C3 Mo2 Ta2 (space group C2/m) / PBEsol / density 11.94 g/cm³ / energy above competing phases 39 meV/atom / states at Fermi level 0.41 per eV per atom
Th2Tl (space group I4/mcm) / r2SCAN / density 11.84 g/cm³ / energy above competing phases 3 meV/atom / cohesive energy 4.82 eV/atom / states at Fermi level 0.84 per eV per atom
Ag2 Ge1 Hg1 O4 (space group Fmm2) / r2SCAN / density 7.55 g/cm³ / energy above competing phases 72 meV/atom / cohesive energy 3.46 eV/atom
Al4 Co1 Fe3 (space group P4/mmm) / r2SCAN / density 5.69 g/cm³ / energy above competing phases 15 meV/atom / cohesive energy 4.44 eV/atom / states at Fermi level 0.23 per eV per atom